Ni₃Sb/AlGaAs₂ (110) by r²SCAN => interfacial energy γ 0.89 J/m2